crystal; space group; system; theory; result
YSc2InN4; Pmm2; -2% biaxial strain in the (001) plane; rSCAN; volume 12.2 Å³ per atom
La2TiRuO6; P4/mmm; -; WC; volume 12.1 Å³ per atom
BiNbC2; P6_3mc; -; r²SCAN+D3(BJ); formation energy 0.68 eV per atom
LiBiCl4; -; two-dimensional crystal; GGA-PBEsol; ionization potential 7.40 eV